According to DFT-r2SCAN, Sc4GaAsTe2 (#10) has an imaginary part of the dielectric constant due to interband transitions at 3 eV of 11 and an imaginary part of the dielectric constant due to interband transitions at 5 eV of 8.5. At the DFT-r2SCAN level, Chevrel-phase YbMo6S8 shows a bulk modulus of 75.1 GPa. According to r2SCAN+rVV10, SrAl2Te4 (I422) has a bulk/shear modulus ratio of 1.62, a longitudinal sound velocity of 3.37 km s⁻¹, a transverse elastic wave velocity vt of 1.96 km s⁻¹, an average sound velocity of 2.18 km s⁻¹, a Debye temperature of 202 K and a minimum lattice contribution to the thermal conductivity of 0.39 W/m·K. According to r2SCAN+rVV10, C3H11N6O3PS2 (#2) has an elastic stiffness constant C45 of -4.0 GPa, an elastic stiffness constant C46 of 1.0 GPa and an elastic stiffness constant C56 of -1.3 GPa. According to r2SCAN+U+rVV10, Tl2InTiBr6 (P-1) has a ΔE_hull of 33 meV atom⁻¹, a mass density of 5.34 g/cm³ and a heat of formation with spin-orbit effects included of -1.036 eV per atom. According to r2SCAN+rVV10 shifted to the HSE06 gap, SiHTe (C2/m) has a computed absorption onset relative to the band gap of 0.26 eV, a direct absorption onset at α = 10 μm⁻¹ of 3.40 eV, an absorption coefficient at 589 nm from direct transitions of 0.00 per μm and an ideal solar conversion efficiency of a 0.5 micron thick PV cell without phonon-assisted absorption of 7.3 %. At the DFT-r2SCAN level, V3C2 (#63) shows a R(450 nm) of 51 %, a R(550 nm) of 56 %, a R(633 nm) of 56 % and a R(650 nm) of 57 %. According to r2SCAN+rVV10, AsSe (#51) has a real part of the dielectric function at 633 nm of 5.2 and an imaginary dielectric function ε2(633 nm) of 3.3. According to DFT-r2SCAN, Sc3Mn2PtGe3 (#38) has a ΔEf of -0.85 eV per atom. At the DFT-r2SCAN level, MgSn4 (#14) shows a plasma frequency ωp of 4.45 eV, an rms band velocity at the Fermi level of 7.86 ×10⁵ m/s, a ρ0λ product of 21.0 ×10⁻¹⁶ Ω m², a ħω_p,min of 3.08 eV, a max. plasma freq. of 5.32 eV and a ρλ product along the best axis of 15.7 ×10⁻¹⁶ Ω m². According to DFT-r2SCAN, SrLaPd (#12) has a V/N of 33.9 Å3/atom. At the DFT-r2SCAN level, Sr3Pd4Ge4 (#71) shows a nearest-neighbour spacing d(Ge–Ge) of 2.45 Å, a nearest-neighbour Pd–Ge distance of 2.51 Å, a nearest-neighbour Sr–Ge distance of 3.29 Å and a nearest-neighbour Sr–Pd distance of 3.33 Å. At the DFT-r2SCAN level, Sr2Au3GaAl4 (#115) shows a width of the photon-energy range with hyperbolic dispersion of 0.00 eV and an absorptive part ε2 of the interband dielectric function averaged from 800 to 2500 nm of 31. At the DFT-HSE06 level, Ba2YO4 (I4/mmm) shows a largest unsigned sphere-projected magnetic moment among oxygen sites of 0.44 μ_B. According to DFT-r2SCAN, Ti6MnAl3 (#11) has a nearest-neighbour Ti–Mn distance of 2.75 Å, a nearest-neighbour spacing d(Ti–Ti) of 2.76 Å and a nearest-neighbour Ti–Al distance of 2.79 Å. At the DFT-r2SCAN level, LaYInAl (#99) shows an incompressibility of 57 GPa. According to DFT-r2SCAN, Y6C2Te3S (#12) has an imaginary part of the dielectric constant due to interband transitions at 0.5 eV of 2.5, an imaginary part of the dielectric constant due to interband transitions at 0.75 eV of 0.88, an imaginary part of the dielectric constant due to interband transitions at 1 eV of 0.45, an imaginary part of the dielectric constant due to interband transitions at 1.25 eV of 0.91, an imaginary part of the dielectric constant due to interband transitions at 1.5 eV of 1.4 and an imaginary part of the dielectric constant due to interband transitions at 2 eV of 6.9. According to DFT-r2SCAN, Ta5NbRu4 (#12) has an avg. Bader vol. (Ta) of 14.6 Å³, an avg. Bader vol. (Nb) of 13.8 Å³ and an avg. Bader vol. (Ru) of 18.5 Å³. According to DFT-r2SCAN, TiTaNb4 (#12) has a V/N of 17.8 Å3/atom. According to r2SCAN+U+rVV10, MnFe2Br8 (C2/m) has a valence-band separation Ev1 − Ev2 within the VBM spin channel of 0.12 eV. According to DFT-r2SCAN, CaNi2RhGa4 (#166) has a plasma frequency ωp of 4.40 eV, an rms band velocity at the Fermi level of 5.41 ×10⁵ m/s, a ρ0λ product of 14.7 ×10⁻¹⁶ Ω m², a ħω_p,min of 2.28 eV, a max. plasma freq. of 5.14 eV and a ρλ product along the best axis of 11.2 ×10⁻¹⁶ Ω m². According to r2SCAN shifted to the HSE06 gap, Pb2SnF8 (#12) has a RI (long-wavelength limit) of 1.64, an electronic contribution to the dielectric constant of 2.68, a n(589 nm) of 1.66, a birefringence Δn at long wavelengths of 0.028, a birefringence at a wavelength of 589 nm of 0.029 and a V-number of 41. According to r2SCAN+rVV10, NH4CdBr3 (#62) has a 4p orbital population per Br atom (occupied states) of 5.7 and a normalized first moment of the occupied Br 4p projected density of states about the VBM of -1.23 eV. According to r2SCAN+rVV10 shifted to the HSE06 gap, CaMgP2Se6 (#146) has an index of refraction at 589 nm for light polarized perpendicular to the c-axis of 2.72 and a n (E ∥ c, λ = 589 nm) of 2.37. According to DFT-r2SCAN, LaY2Pd (P4/mmm) has a bare intraband plasma frequency ħω_p of 3.25 eV, a lowest bare plasma energy over all polarisations of 2.36 eV, a lowest plasmon energy of 10.85 eV, a −ε1/ε2 at 633 nm of 0.35, an αs (opaque sample) of 39 % and a VLT (10 nm film) of 27 %. According to r2SCAN+U+rVV10, O1-CoO2 has an avg. Bader vol. (Co) of 6.7 Å³ and an avg. Bader vol. (O) of 11.4 Å³. According to DFT-r2SCAN, PbSn(PO4)2 (#14) has a mean net atomic charge of Pb from Bader analysis of 1.56 e, a mean net atomic charge of Sn from Bader analysis of 2.74 e, a mean net atomic charge of P from Bader analysis of 3.89 e and a mean net atomic charge of O from Bader analysis of -1.51 e. At the DFT-r2SCAN level, Y6Ag5In (#65) shows a mean net atomic charge of Y from Bader analysis of 1.58 e, a mean net atomic charge of Ag from Bader analysis of -1.58 e and a mean net atomic charge of In from Bader analysis of -1.58 e. According to r2SCAN+rVV10, BaAgSe2 (P4/mmm) has a bare intraband plasma frequency ħω_p of 3.98 eV, a lowest bare plasma energy over all polarisations of 0.44 eV, a lowest plasmon energy of 2.39 eV, an interband threshold energy Eib of 0.43 eV, a spectral width of the transmission window above the plasmon of 0.00 eV and a −ε1/ε2 at 633 nm of 0.64. At the DFT-r2SCAN level, BaNi3Cu2 (P6/mmm) shows a Ba 5d projected DOS at the Fermi level (states/eV per Ba atom) of 0.12, a Ni 3d projected DOS at the Fermi level (states/eV per Ni atom) of 1.14 and a Cu 3d projected DOS at the Fermi level (states/eV per Cu atom) of 0.22. At the DFT-r2SCAN level, WMo2 (#69) (remark: metallic, and in good metals electrons carry most of the heat) shows a bulk/shear modulus ratio of 2.07, a longitudinal sound velocity of 5.98 km s⁻¹, a transverse elastic wave velocity vt of 3.24 km s⁻¹, an average sound velocity of 3.62 km s⁻¹, a Debye temperature of 430 K and a minimum lattice contribution to the thermal conductivity of 1.1 W/m·K. At the r2SCAN+rVV10 level, C32H32N2O2 (P-1) shows an avg. Bader vol. (C) of 9.8 Å³, an avg. Bader vol. (H) of 6.6 Å³, an avg. Bader vol. (O) of 14.1 Å³ and an avg. Bader vol. (N) of 21.2 Å³.